First-principles data

AuAg4, (110) film, about 9 Å thick ({210} on the underlying cubic axes) | HSE06 | calculated band gap: 0.00 eV
Ti₃TaAl₂N₂ (space group P3m1), C_N (next to 3 Ta and 3 Ti), sublattice concentration 1/8 | PBEsol | density of states within about 0.4 eV of the Fermi level: 0.411 states/eV per atom
Mn₄CuS₈(001) slab (space group F4̄3m), t_film = 4.6 Å | HSE06 (remark: not the ground state; doubtful: it includes the strain energy of another functional's geometry) | surface energy: 0.28 J/m²
Ti₅Mo(110) slab (space group P1̄), t_film = 10.5 Å | HSEsol | density of states within about 0.2 eV of the Fermi level: 0.868 states/eV per atom
RbLi₂AcBiSb (space group C2/m) | HSE06 | volume: 32.8 Å³ per atom
BeTlBr₃(001) slab (space group C2/m), t_film = 5.4 Å | PBEsol | electron affinity: 2.92 eV
Ga₄Al₄NP₇ (space group P1), Cd_Ga (site 1 of 4), sublattice concentration 1/8 | r²SCAN | lattice constant a: 3.801 Å | lattice constant b: 6.536 Å | lattice constant c: 12.65 Å | mean distance from the doped site to its 4 nearest neighbours: 2.496 Å | change in volume per atom: 1.324 %
Ba2Sc2O5 (space group Ima2), neutral O vacancy (6-fold site), 36-atom cell | HSE06 | calculated widest gap near the Fermi level: 2.239 eV | calculated gap between filled and empty levels: 0.474 eV | net spin moment of the cell: 2 μB | largest spin moment on one atom: 0.033 μB
Cd₆HgSeTe₆ (space group R3m), Br_Te (site 4 of 6), sublattice concentration 1/18 | HSE06 (remark: doubtful: the k-mesh, or the interpolation on it, may be too coarse) | calculated widest gap near the Fermi level: 0.754 eV
MgMnGe(100) slab (space group P4/nmm), t_film = 9.6 Å | PBEsol | mean distance to the nearest neighbour: 2.532 Å | distance between the film's outermost nuclei: 7.922 Å | shortest distance between two atoms: 2.396 Å
BaSr₅O₆(010) slab (space group C2/m), t_film = 16.5 Å | r²SCAN | surface energy: 1.37 J/m²
Pt₃SeS₃Te₂ (space group P3m1), neutral Sᵢ, cell size N_atoms = 36 | rVV10 | density of states within about 0.4 eV of the Fermi level: 0.358 states/eV per atom
FeRh2Pt (space group I-4m2), (100) surface, 7.6 Å film | vdW-DF-C09 | work function: 4.92 eV
FeIr₅(010) slab (space group Cm), t_film = 8.1 Å | r²SCAN | work function: 4.83 eV
LaIrPtGa2 (space group Cmme), Au substituting for Pt, 1 in 6 | PBEsol | density of states within about 0.4 eV of the Fermi level: 0.519 states/eV per atom
Ir₄Ni (space group C2/m), Mn_Ir, sublattice concentration 1/24 | PBEsol | density of states within about 0.4 eV of the Fermi level: 1.148 states/eV per atom | spin polarisation near the Fermi level: 1.33 % | net spin moment of the cell: 2.901 μB | largest spin moment on one atom: 2.584 μB